According to TASK, indium substituting for aluminum near the interface of amorphous Al2O3 on amorphous In3GaZn2O8 (0.3 Å into the amorphous Al2O3 from interface 1, at a site bonded to 4 O) (remark: one site in one model; shallow levels aren't counted) has a charge state stable throughout the band gap of amorphous In3GaZn2O8 of 0.00 e.

At the HISS level, hafnium substituting for indium near the interface of amorphous HfO2 on amorphous In3GaZn2O8 (3.1 Å into the amorphous In3GaZn2O8 from interface 1, at a site bonded to 5 O) (remark: one site in one model; shallow levels aren't counted) shows a charge state stable throughout the band gap of amorphous In3GaZn2O8 of 1 e.